DFT results

Mo4SSeTe6 (Pm), Sb replacing Te (site 1 of 6), 8.33% Sb by r2SCAN → calculated largest eigenvalue gap in the neighborhood of the Fermi level 0.455 eV, calculated occupied-unoccupied gap 0.000 eV